half-Heusler TbNiSb (F-43m)
functional: r²SCAN
shear modulus: 62 GPa
Young's modulus: 153 GPa

trigonal Mg4CdTe5 (P3m1)
functional: HSE06
computed band gap: 2.44 eV

ZrWAl6 (C2/m)
functional: r²SCAN
remark: 74% if the elements aren't told apart
share of the equilibrium shape on its main form of face: 37 %

hexagonal BaPd2Ga3 (P6/mmm)
functional: r²SCAN
magnetic moment: 0.00 μB per atom